First-principles data

When Ra2PuS6 [P42/nmc] is calculated with r2SCAN+rVV10, the Pu 6d electron count per atom (filled states) is 2.5, the Pu 5f electron count per atom (filled states) is 5.1, the Pu 5f-band center vs. VBM (occupied states) is -1.29 eV, the S 3p electron count per atom (filled states) is 4.7 and the S 3p-band center vs. VBM (occupied states) is -2.35 eV.

When Sr2PdCuSb2 [No. 187] is calculated with r2SCAN+rVV10, the absorption cross section per unit volume of a small sphere in water from 400 to 700 nm is 18 μm²/μm³ and the absorption cross section per unit volume of a small sphere in water from 700 to 1350 nm is 9.3 μm²/μm³.